[r²SCAN] Co₂RuGa (Fm3̄m, cubic): formation energy = -0.08 eV/atom
[vdW-DF-cx] Ag₂WSe₄ (I4̄2m, tetragonal): net magnetic moment = 0.00 μB/atom